Computed values

DFT (PBE) run on NiIr2HfSi4 [Pm] finished: average distance from the Hf site to its 15 nearest neighbors = 2.982 Å